HSE06 on r2SCAN geometries predicts that Sn-doped MgZnO2 (Pmc2₁), 12.5% Sn_Mg, 2.6×10²¹ cm⁻³ (ordered alloy, neutral dopants in a periodic supercell, undoped r2SCAN lattice parameters, without SOC) (remark: not checked against measurements; the host is distorted throughout the cell) has a shift of the valence band edge on doping (aligned at the host's cores) of -0.077 eV, a spectral weight kept by the valence band edge of 82 % and a share of the valence band edge on Sn of 0.1 %.
LAK on r2SCAN geometries predicts that tin-doped GeO2 in the rutile (P42/mnm) structure (Sn on 4.17% of Ge sites, 1.5×10²¹ Sn atoms per cm³) (neutral dopants in a periodic supercell, undoped r2SCAN lattice parameters, without SOC) (remark: not checked against measurements) has a shift of the valence band edge on doping (aligned at the host's cores) of -0.015 eV, a spectral weight kept by the valence band edge of 99 %, a share of the valence band edge on Sn of 0.0 %, a shift of the conduction band edge on doping (aligned at the host's cores) of 0.090 eV, a spectral weight kept by the conduction band edge of 99 % and a share of the conduction band edge on Sn of 2.2 %.
r2SCAN on r2SCAN+rVV10 geometries gives 2H-stacked MoS2 (P63/mmc) in which iodine substitutes for 1% of the sulfur atoms (impurity density 3.7×10²⁰ cm⁻³) (layered bulk, neutral dopants in a periodic supercell, undoped r2SCAN+rVV10 lattice parameters, without SOC) (remark: not checked against measurements; its carriers are neither clearly free nor bound) a shift of the valence band edge on doping (aligned at the host's cores) of -0.007 eV, a spectral weight kept by the valence band edge of 99 %, a share of the valence band edge on I of 0.1 % and a spin splitting of the valence band edge (minority minus majority) of 0.012 eV.
LAK on r2SCAN geometries predicts that Si3Ge in the P-4m2 structure with 0.694% substitution of Si by Te (2.5×10²⁰ cm⁻³) (chemically ordered alloy, supercell of neutral dopants, mm2 dopant site with 2 Si and 2 Ge nearest neighbors, lattice constants from undoped r2SCAN, SOC not included) (remark: not checked against measurements; another form is close in energy, and other methods may prefer it; its carriers are neither clearly free nor bound) has a shift of the valence band edge on doping (aligned at the host's cores) of -0.023 eV, a spectral weight kept by the valence band edge of 98 %, a share of the valence band edge on Te of 0.6 %, a spin splitting of the valence band edge (minority minus majority) of 0.001 eV, a shift of the conduction band edge on doping (aligned at the host's cores) of -0.047 eV and a spectral weight kept by the conduction band edge of 98 %.
TASK on r2SCAN geometries gives heavily doped ZnSe (F-43m) with 1.56% substitution of Zn by Ga ([Ga] = 3.4×10²⁰ cm⁻³) (neutral dopants in a periodic supercell, undoped r2SCAN lattice parameters, without SOC) (remark: not checked against measurements; its carriers are neither clearly free nor bound) a shift of the valence band edge on doping (aligned at the host's cores) of -0.014 eV, a spectral weight kept by the valence band edge of 100 %, a share of the valence band edge on Ga of 0.1 % and a spin splitting of the valence band edge (minority minus majority) of 0.005 eV.
TASK on r2SCAN geometries predicts that BAs (F-43m) with Si on 6.25% of the As sites (2.3×10²¹ cm⁻³) (periodic array of neutral dopants, at the undoped r2SCAN lattice, no spin-orbit coupling) (remark: not checked against measurements) has a shift of the valence band edge on doping (aligned at the host's cores) of 0.204 eV, a spectral weight kept by the valence band edge of 98 %, a share of the valence band edge on Si of 4.3 %, a shift of the conduction band edge on doping (aligned at the host's cores) of 0.117 eV, a spectral weight kept by the conduction band edge of 99 % and a share of the conduction band edge on Si of 2.3 %.
TASK on r2SCAN geometries gives BAs (space group F-43m) doped with Mg to 2.3×10²¹ cm⁻³ (6.25% substitution of B) (neutral dopants in a periodic supercell, undoped r2SCAN lattice parameters, without SOC) (remark: not checked against measurements) a shift of the valence band edge on doping (aligned at the host's cores) of 0.404 eV, a spectral weight kept by the valence band edge of 79 %, a share of the valence band edge on Mg of 2.1 %, a shift of the conduction band edge on doping (aligned at the host's cores) of 0.174 eV, a spectral weight kept by the conduction band edge of 90 % and a share of the conduction band edge on Mg of 1.2 %.
HSE06 on r2SCAN geometries gives Si (Fd-3m) with Se on 1.56% of the Si sites (7.7×10²⁰ cm⁻³) (periodic array of neutral dopants, at the undoped r2SCAN lattice, no spin-orbit coupling) (remark: not checked against measurements; its carriers are neither clearly free nor bound) a shift of the valence band edge on doping (aligned at the host's cores) of -0.090 eV, a spectral weight kept by the valence band edge of 97 % and a share of the valence band edge on Se of 1.8 %.
LAK on r2SCAN+rVV10 geometries predicts that 2H-stacked MoTe2 (P63/mmc) in which niobium substitutes for 2% of the molybdenum atoms (impurity density 2.6×10²⁰ cm⁻³) (layered bulk, neutral dopants in a periodic supercell, undoped r2SCAN+rVV10 lattice parameters, without SOC) (remark: not checked against measurements) has a shift of the valence band edge on doping (aligned at the host's cores) of 0.031 eV, a spectral weight kept by the valence band edge of 96 %, a share of the valence band edge on Nb of 2.2 %, a shift of the conduction band edge on doping (aligned at the host's cores) of 0.013 eV, a spectral weight kept by the conduction band edge of 99 % and a share of the conduction band edge on Nb of 0.5 %.
r2SCAN on r2SCAN+rVV10 geometries gives 2H-MoSe2 (P63/mmc) with S on 2.08% of the Se sites (6.7×10²⁰ cm⁻³) (bulk layered crystal, periodic array of neutral dopants, at the undoped r2SCAN+rVV10 lattice, no spin-orbit coupling) (remark: not checked against measurements) a shift of the valence band edge on doping (aligned at the host's cores) of 0.006 eV, a spectral weight kept by the valence band edge of 100 %, a share of the valence band edge on S of 0.7 %, a shift of the conduction band edge on doping (aligned at the host's cores) of 0.007 eV, a spectral weight kept by the conduction band edge of 99 % and a share of the conduction band edge on S of 0.4 %.
r2SCAN meta-GGA predicts that the Ia-3 phase of In2O3 with chlorine incorporated at 1.04% of its oxygen sites (4.8×10²⁰ dopants per cm³) (neutral dopants in a periodic supercell, undoped r2SCAN lattice parameters, without SOC) (remark: not checked against measurements) has a shift of the valence band edge on doping (aligned at the host's cores) of -0.016 eV, a spectral weight kept by the valence band edge of 98 %, a share of the valence band edge on Cl of 0.1 %, a shift of the conduction band edge on doping (aligned at the host's cores) of -0.010 eV, a spectral weight kept by the conduction band edge of 99 % and a share of the conduction band edge on Cl of 0.4 %.
LAK on r2SCAN+rVV10 geometries gives 2H-stacked MoS2 (P63/mmc) in which oxygen substitutes for 1% of the sulfur atoms (impurity density 3.7×10²⁰ cm⁻³) (layered bulk, neutral dopants in a periodic supercell, undoped r2SCAN+rVV10 lattice parameters, without SOC) (remark: not checked against measurements) a shift of the valence band edge on doping (aligned at the host's cores) of 0.011 eV, a spectral weight kept by the valence band edge of 99 %, a share of the valence band edge on O of 0.5 %, a shift of the conduction band edge on doping (aligned at the host's cores) of 0.013 eV, a spectral weight kept by the conduction band edge of 98 % and a share of the conduction band edge on O of 0.2 %.